Simulation summary

* hexagonal CuAuAl2O4 [P-6m2, No. 187], superlattice with 1/1 periodicity: r2SCAN m_e* 0.72 m₀
* Ga4SnSb2Se [I-42m]: r2SCAN (remark: doubtful: the gap is so narrow that the bands may be inverted) m_e* 0.02 m₀
* rhombohedral CsScSeTe [R3m, No. 160]: r2SCAN+D3(BJ)-ATM+SOC m_e* 0.56 m₀
* RhPTe [P213]: PBEsol m_e* 1.67 m₀
* orthorhombic ordered MgS0.2Se0.8 [Immm, No. 71]: WC (remark: doubtful) m_e* 0.30 m₀
* rhombohedral Al7PAs5Sb [R3m, No. 160]: LDA m_e* 0.37 m₀
* orthorhombic Na4Au2PBi [Amm2, No. 38]: HISS (remark: doubtful) m_e* 0.15 m₀
* trigonal Pb5CdSe3Te3 [P3m1, No. 156]: revTPSS m_e* 0.18 m₀
* rhombohedral Te2As2Se [R-3m, No. 166]: MGGAC (remark: doubtful) m_e* 0.15 m₀
* In3Al4P7 [R3m]: PBEsol m_e* 0.36 m₀
* Sr2CAs2BrI [Cm]: LDA m_e* 1.93 m₀
* tetragonal CaSnP2 [I-42d, No. 122]: HSE06 m_e* 0.61 m₀
* rhombohedral YAl2Ga2N5 [R3m, No. 160]: PBEsol m_e* 0.23 m₀
* monoclinic Ca3NbVO8 [Cm, No. 8]: r2SCAN+D3(BJ) (remark: doubtful) m_e* 4.11 m₀
* trigonal Cd3MgS3Te [P3m1, No. 156]: SCAN+rVV10 m_e* 0.14 m₀
* monoclinic Ba2V2O7 [C2/m, No. 12]: r2SCAN (remark: doubtful) m_e* 2.61 m₀